1. La5CS4(001) slab (I4/m, tetragonal): RPBE (remark: on (001), next to La, at a higher saddle than the lowest, with the bond at 1.20 Å) RPBE transition-state energy for N2 dissociation 0.257 eV
2. BaMg11Ag(001) slab (C2/m, monoclinic): RPBE (remark: on the Mg side of (001), next to Mg, at a higher saddle than the lowest, with the bond at 1.19 Å) RPBE transition-state energy for N2 dissociation 0.52 eV
3. Hf2ZnN(150) slab (Cmcm, orthorhombic): RPBE (remark: on (150), nearest to Hf, at a higher saddle than the lowest, with the bond at 1.15 Å) RPBE transition-state energy for N2 dissociation -0.057 eV
4. Ca3GeN (Pm-3m), (100) surface: RPBE (remark: on the CaGe side of (100), next to Ca and Ge, at a higher saddle than the lowest, with the bond at 1.84 Å) RPBE transition-state energy for N2 dissociation 1.434 eV